CaInY in P6_3/mmc, no. 194 was studied in r2SCAN, where its shear modulus μ equals 32 GPa and its Young modulus equals 79 GPa.

N2Zr5 in C2/c, no. 15 was studied in r2SCAN+rVV10, where its shear modulus μ equals 76 GPa and its Young modulus equals 195 GPa.

Pd5Au2Sb in I4/mmm was studied in r2SCAN, where its shear modulus μ equals 39 GPa and its Young modulus equals 107 GPa.

W3MoSe8 in P-6m2 was studied in r2SCAN+D4, where its shear modulus μ equals 35 GPa and its Young modulus equals 85 GPa.

Within r2SCAN, AsGaSr in Pnma, no. 62 is found to have a shear modulus μ of 16 GPa and a Young modulus of 43 GPa.

FeTe in Cmme, no. 67 was studied in r2SCAN+rVV10, where its shear modulus μ equals 18 GPa and its Young modulus equals 42 GPa.

MoN2Zr2 in P4/nmm, no. 129 was studied in r2SCAN, where its shear modulus μ equals 154 GPa and its Young modulus equals 387 GPa.

Within r2SCAN+rVV10, AuPS4 in P-1, no. 2 is found to have a shear modulus μ of 8 GPa and a Young modulus of 20 GPa.

Mg3MoN4 in Pmn21 was studied in r2SCAN+rVV10, where its shear modulus μ equals 59 GPa and its Young modulus equals 153 GPa.

La2Pd2In in P4/mbm was studied in r2SCAN+rVV10, where its shear modulus μ equals 29 GPa and its Young modulus equals 76 GPa.

ThSc2Co in Pnma was studied in r2SCAN+rVV10, where its shear modulus μ equals 34 GPa and its Young modulus equals 87 GPa.

Mo2NiSb in C2/m, no. 12 was studied in r2SCAN, where its shear modulus μ equals 56 GPa and its Young modulus equals 153 GPa.

BaNaSn in Imm2, no. 44 was studied in r2SCAN, where its shear modulus μ equals 14 GPa and its Young modulus equals 36 GPa.

Within r2SCAN, galenobismutite (Bi2PbS4) is found to have a shear modulus μ of 19 GPa and a Young modulus of 49 GPa.

BrSeTb in Pmmn, no. 59 was studied in r2SCAN+rVV10, where its shear modulus μ equals 17 GPa and its Young modulus equals 42 GPa.

Mg3Se2Te in Cmc2_1, no. 36 was studied in r2SCAN+rVV10, where its shear modulus μ equals 15 GPa and its Young modulus equals 41 GPa.

Li7Pb2 in P-3m1, no. 164 was studied in r2SCAN, where its shear modulus μ equals 21 GPa and its Young modulus equals 49 GPa.

Within r2SCAN, CNY4 in Imma, no. 74 is found to have a shear modulus μ of 46 GPa and a Young modulus of 116 GPa.

Within r2SCAN, GaIrO4 in Cmmm, no. 65 is found to have a shear modulus μ of 109 GPa and a Young modulus of 283 GPa.

Ca3Co16GaO32 in P1, no. 1 was studied in r2SCAN+U, where its shear modulus μ equals 59 GPa and its Young modulus equals 150 GPa.

Within r2SCAN+U, CaCrF5 in C2/c, no. 15 is found to have a shear modulus μ of 36 GPa and a Young modulus of 93 GPa.

Within r2SCAN+U, ZnFeGe2O6 in C2/c is found to have a shear modulus μ of 51 GPa and a Young modulus of 132 GPa.

Within r2SCAN+rVV10, O8Si2V3 in P2_1/c, no. 14 is found to have a shear modulus μ of 70 GPa and a Young modulus of 180 GPa.

Within r2SCAN, LaY2Pt9 in R-3m is found to have a shear modulus μ of 63 GPa and a Young modulus of 170 GPa.

Within r2SCAN+U, F6Mg2Mn in P-31m, no. 162 is found to have a shear modulus μ of 44 GPa and a Young modulus of 113 GPa.

AlLa3Te6 in Cmc2_1, no. 36 was studied in r2SCAN, where its shear modulus μ equals 17 GPa and its Young modulus equals 45 GPa.

Nb4Sb2VZn in I4/mcm, no. 140 was studied in r2SCAN, where its shear modulus μ equals 89 GPa and its Young modulus equals 225 GPa.

Within r2SCAN, AlMnNi6 in P4/mmm, no. 123 is found to have a shear modulus μ of 97 GPa and a Young modulus of 249 GPa.

LiRh2Sb in Fm-3m, no. 225 was studied in r2SCAN+rVV10, where its shear modulus μ equals 62 GPa and its Young modulus equals 166 GPa.

Within r2SCAN, C15 YIr2 in Fd-3m is found to have a shear modulus μ of 91 GPa and a Young modulus of 240 GPa.

Within r2SCAN, ErIr3B2 in P6/mmm is found to have a shear modulus μ of 136 GPa and a Young modulus of 350 GPa.

Within r2SCAN, LuYO2(O2) in Cm is found to have a shear modulus μ of 69 GPa and a Young modulus of 181 GPa.